Calculated properties

crystal & functional & remark & work of separation (W$_{sep}$) [J/m²] \\
\hline
(410) symmetric tilt boundary between bcc W grains with a Σ17 misorientation about [001] & RPBE & not checked against measurements & 4.88 \\
Σ = 57 (227)/[1$\bar{1}$0] symmetrical tilt boundary in BCC molybdenum & PBEsol & not checked against measurements; the work of separation may be too high; may not be converged & 4.79 \\